| Formula | Symmetry | Case | Method | Remark | Result |
|---|---|---|---|---|---|
| orthorhombic Ga<sub>2</sub>Ti | Cmmm | +1.2% [010] uniaxial strain | r2SCAN | - | theoretical energy gap 0.0 eV |
| triclinic C<sub>18</sub>H<sub>4</sub>Cl<sub>4</sub>N<sub>4</sub>S<sub>4</sub> | P-1 | at p = 1 GPa | DD-r2SCANH | doubtful: the k-mesh, or the interpolation on it, may be too coarse | theoretical energy gap 2.2 eV |
| triclinic C<sub>8</sub>H<sub>6</sub>N<sub>2</sub>O<sub>2</sub>Te<sub>4</sub> | P-1 | at p = 1.5 GPa | HISS | doubtful | theoretical E<sub>g</sub> (direct) 0.244 eV |
| orthorhombic Al<sub>2</sub>B<sub>3</sub>In<sub>3</sub>P<sub>8</sub> | P222 | (010) biaxial strain, ε = +2% | M08-HX | - | theoretical E<sub>g</sub> (direct) 3.359 eV |
| Y3Mn2In3 | P-62m | - | PBEsol | - | average volume per atom 23 Å3/atom |
| A15 Mo<sub>3</sub>Sn | - | - | LDA | - | average volume per atom 16 Å3/atom |
| triclinic AlGaMgSSe<sub>2</sub>Te | P1 | 50% unlike-species pairs, P1 ordering | HSE06 | - | energy measured from that of the P1 ordering with an unlike-pair fraction of 100% 8.394 meV/atom |
| MgSc2Ge2 | P4/mbm | - | OFR2 | doubtful: it includes the strain energy of another functional's geometry | formation energy per atom -0.7 eV/atom |